{"formula": "Mn4Fe2AlGa", "sg": "Pmmm", "case": "periodic 2/2 multilayer", "xc": "PBEsol", "mean nearest-neighbour (NN) distance of aluminum for a coordination number of 12 [Å]": 2.562}